crystal  system  functional  remark  shortest bond length W-C [Å]  longest bond length W-C [Å]  height above the adsorbate-free surface's top heavy atom [Å]
monoclinic HfO₂(001) after amination, with bridge-bonded NH₂ at 3.8 nm⁻² and bridge-bonded OH at 3.8 nm⁻²  W atom (in C6O6W; bonded to 6 C) of reacted W(CO)6 (turned into C6H2NO6W (with NH2 from the slab, on Hf)), coverage 0.95 per nm²  r2SCAN+rVV10  the surface is metastable, as it has a lower form; other products may be lower  2.00  2.25  2.6